Calculated properties

- amorphous InGaZnO4 (cooled at 3 K/ps), O atom (bonded to 1 In, 1 Ga and 2 Zn; 2.91 Å from the defect) at an O vacancy holding two H (charge +2; as one H on metal and a hydroxyl; the missing O was bonded to 1 In, 1 Ga and 1 Zn; nearest metals In at 2.0 Å, Ga at 2.0 Å, Zn at 2.5 Å, Zn at 2.9 Å and Ga at 2.9 Å): LAK on r2SCAN geometries (remark: such values missed their lab check; a learned potential made the glass) ¹⁷O quadrupolar coupling constant C_Q -2.54 MHz